{"formula": "In3GaSe3S", "sg": "Pm", "xc": "LDA", "remark": "doubtful: it includes the strain energy of another functional's geometry", "formation energy [eV/atom]": -0.54}
{"formula": "CoTiSi", "sg": "No. 62", "case": "(0 0 1) slab, 10.4 Å thick", "xc": "MACE-MPA-0 (machine-learned potential)", "surface energy [J/m2]": 2.77}
{"formula": "cubic cesium hexabromostannate", "case": "selenium-for-bromine substitution, doped with 16.7% selenium", "xc": "HSE06", "calculated widest gap near the Fermi level [eV]": 1.923, "calculated gap between filled and empty levels [eV]": 0.000, "net spin moment of the cell [μB]": 1, "largest spin moment on one atom [μB]": 0.541}
{"formula": "ZrCrN2", "sg": "No. 123", "xc": "MACE-MPA-0 (machine-learned potential)", "shear modulus (Hill average) [GPa]": 100.8, "Young's modulus (Hill average) [GPa]": 261.9, "elastic constant C11 [GPa]": 372.1, "elastic constant C12 [GPa]": 170.7, "elastic constant C13 [GPa]": 115.1, "elastic constant C33 [GPa]": 413.4}
{"formula": "AgAl3", "sg": "No. 221", "case": "(1 1 1) slab, 7.0 Å thick", "xc": "PBE", "remark": "doubtful: it includes the strain energy of another functional's geometry", "surface energy [J/m2]": 0.55}
{"formula": "Ga3ScC3", "sg": "No. 187", "case": "(11-20) slab, 6.9 Å thick", "xc": "PET-MAD-S 1.6 (machine-learned potential)", "surface energy [J/m2]": 0.29}
{"formula": "Ba2LaTaO6", "sg": "C2/m", "case": "(010) surface, 9.2 Å film", "xc": "PBEsol", "remark": "doubtful: it includes the strain energy of another functional's geometry", "surface energy [J/m2]": 1.29}
{"formula": "Al9CuAgIr", "sg": "No. 99", "case": "neutral iridium on the aluminum site (next to 4 Ag and 8 Al), supercell size: 24 atoms", "xc": "PBEsol", "density of states within about 0.4 eV of the Fermi level [states/eV per atom]": 0.346}
{"formula": "CoLiCs2F6", "sg": "No. 166", "xc": "r2SCAN", "net magnetic moment [μB/atom]": 0.40}
{"formula": "Cd2HgS2Se", "sg": "P3m1", "case": "(11-20) surface, 8.6 Å film", "xc": "MS2", "electron affinity [eV]": 4.51}
{"formula": "Hf2Ni3Si4", "sg": "Cmce", "case": "(110) surface, 9.6 Å film", "xc": "r2SCAN", "mean distance to the nearest neighbour [Å]": 2.369, "distance between the film's outermost nuclei [Å]": 8.957, "shortest distance between two atoms [Å]": 2.225}
{"formula": "Cd2PI", "sg": "No. 156", "case": "(11-20) slab, 8.7 Å thick", "xc": "PET-MAD-S 1.6 (machine-learned potential)", "surface energy [J/m2]": 0.27}
{"formula": "Ga6N5P", "sg": "No. 8", "xc": "r2SCAN", "lattice constant a [Å]": 17.17, "lattice constant b [Å]": 3.287, "lattice constant c [Å]": 5.374, "β of the conventional cell [°]": 90.29}
{"formula": "MnP-type iridium monosilicide", "case": "(1 0 0) slab, 8.4 Å thick", "xc": "r2SCAN", "remark": "doubtful: it includes the strain energy of another functional's geometry", "surface energy [J/m2]": 2.73}
{"formula": "NbTaLiNaO6", "sg": "No. 5", "xc": "MACE-MPA-0 (machine-learned potential)", "highest zone-centre vibration of the computed cell [cm⁻¹]": 735.3}
{"formula": "BiSbTe3", "sg": "No. 8", "case": "freestanding sheet, 2L", "xc": "r2SCAN+D4", "ionization energy [eV]": 4.94}